formula; symmetry; system; method; remark; result; observed
SmFe2Co2B; No. 35; double counting: fixed, kelvin: 600; r²SCAN+DMFT at 600 K with a fixed double counting, paramagnetic; "4f levels left out; 4f moments left out"; "DMFT spectral gap in the paramagnetic state 0.0 eV; largest persistent on-site moment along one axis in the paramagnetic DMFT solution 2.00 μB; maximum DMFT instantaneous local moment √⟨m_z²⟩ 2.45 μB"; -
wurtzite-derived Zn3WN4; -; -; G0W0 from r²SCAN (with r²SCAN's spin-orbit coupling added); -; "calculated spin-orbit-corrected G0W0 minimum direct gap 4.03 eV; calculated offset of the smallest direct gap above the band gap in G0W0 with SOC 0.24 eV"; -
La16Mo7O44(SO4); Cm; -; HSE06; -; net magnetic moment μ 0.0 μ_B/atom; -
LiTb16P15; No. 229; -; r2SCAN; 4f moments left out; net magnetic moment μ 0.0 μ_B/atom; -
(001)-oriented Ni6Cd2CN surface; No. 123; spin-restricted; r2SCAN; -; specific surface energy 1.4 J/m²; -
HgCd4Ga2Se8; No. 119; neutral vacant Ga site (VGa), in the gallium-rich limit; r²SCAN+rVV10; -; E_f 3.5 eV; -
Na4TiO4 (sodium orthotitanate); No. 2; -; HSE06; -; atomic volume 14 Å3/atom; -
Ti2Ta2NbC5; No. 160; -; r2SCAN; -; formation energy per atom -0.8 eV atom⁻¹; -
AgCdInS3; No. 122; carriers: holes; HSE06; -; "smallest principal hole effective mass (HSE06) 0.71 m₀; maximum effective mass of holes over all directions with the HSE06 hybrid functional 1.07 m₀; assured m*_DOS,h (HSE06) 0.95 m₀; valence-band N_v*K* at the HSE06 level 1.1; assured hole Fermi surface complexity factor (HSE06) 1.1; minimum vertical separation between the two highest valence bands near the VBM (HSE06) 0.06 eV"; -
Pt3Te8; No. 148; -; r2SCAN; -; "modulus of rigidity 32 GPa; Young's modulus E 78 GPa"; -
Nb2(PO4)3; R-3c; face: (1 0 4); a learned potential, on slabs that it relaxed and DFT didn't; -; "area-weighted surface energy of the Wulff shape (MLIP-relaxed slabs, no DFT relaxation) 0.90 J/m²; relative area of the predominant {hkl} family on the equilibrium crystal shape (ECS), from MLIP-optimized slabs without DFT reoptimization 38 %; flatness of the Wulff polyhedron based on surface slabs relaxed only with a machine-learned force field 1.105; elongation of the equilibrium crystal shape from slabs relaxed with a machine-learned potential rather than DFT 1; sphericity of the equilibrium crystal shape from slabs relaxed with a machine-learning potential rather than DFT 0.94; relative area of the {104} form in the equilibrium morphology (slabs optimised with a machine-learning force field, not by DFT) 10 %"; -
thortveitite-type scandium pyrogermanate; -; -; r²SCAN+rVV10; -; "modulus of rigidity 60 GPa; Young's modulus E 160 GPa"; -
(210)-oriented La4Ga6O15 surface; No. 46; -; r2SCAN; -; specific surface energy 1.2 J/m²; -
AcN (actinium nitride); No. 186; -; r²SCAN+rVV10; -; atomic volume 25 Å3/atom; -
scheelite-type calcium molybdate; No. 88; -; r2SCAN; -; formation energy per atom -2.8 eV atom⁻¹; formation enthalpy -1541.4 kJ/mol (single crystal, 298 K)
NbOBr3 (niobium oxytribromide); No. 113; -; HSE06; -; calculated bandgap 3.0 eV; -